First-principles data

| Compound | Space group | Theory | Result |
|---|---|---|---|
| NdNiO3 | No. 62 | r²SCAN | site-averaged Ni spin moment (incl. induced contributions) 1 Bohr magnetons |
| Ti2WZn | No. 123 | r²SCAN | electric field gradient (EFG) Vzz at titanium nuclei 3.94 ×10²¹ V/m²; ηQ(Ti) 0.45; unsigned quadrupole coupling constant (QCC) of Ti 23.5 MHz; highest zero-field quadrupole resonance frequency of the Ti nuclei 4.93 MHz; electric field gradient (EFG) Vzz at tungsten nuclei -22.1 ×10²¹ V/m²; ηQ(W) 0.00 |